Computed values

r²SCAN+rVV10 with HSE06 band edges run on Pnnm NiSb2(110) on Pmc21 InGaN2(010) [wurtzite (10-10)] (remark: this method failed a lab check: a barrier's change between two metals on one substrate) finished: electron barrier = 0.11 eV, hole barrier = 1.49 eV
r²SCAN+rVV10 with HSE06 band edges run on cubic Ba3SnO(110) on a cubic CdSe(110) substrate (remark: this method failed a lab check: a barrier's change between two metals on one substrate) finished: electron barrier = 0.15 eV, hole barrier = 1.24 eV
r²SCAN with HSE06 band edges run on CaAl2/4H-SiC(000-1) (remark: this method failed its lab check) finished: electron barrier = 1.47 eV, hole barrier = 1.67 eV
r²SCAN+rVV10 with HSE06 band edges run on tetragonal Mn3Ga(112) on a hexagonal SrAgP(10-12) substrate (remark: this method failed a lab check: a barrier's change between two metals on one substrate) finished: electron barrier = 0.82 eV, hole barrier = 0.13 eV
r²SCAN with HSE06 band edges run on AuAl2/SiGe(110) (remark: this method failed its lab check) finished: electron barrier = 0.79 eV, hole barrier = 0.25 eV
r²SCAN+rVV10 with HSE06 band edges run on cubic Pd16S7(110) on a cubic GaSb(110) substrate (remark: this method failed a lab check: a barrier's change between two metals on one substrate) finished: electron barrier = 0.47 eV, hole barrier = 0.15 eV
r²SCAN with HSE06 band edges run on MgPd/c-BN(110) (remark: this method failed its lab check) finished: electron barrier = 2.52 eV, hole barrier = 3.26 eV
r²SCAN+rVV10 with HSE06 band edges run on trigonal Ta2C(01-11) on a hexagonal AgAlO2(10-10) substrate (remark: this method failed a lab check: a barrier's change between two metals on one substrate) finished: electron barrier = 0.51 eV, hole barrier = 2.36 eV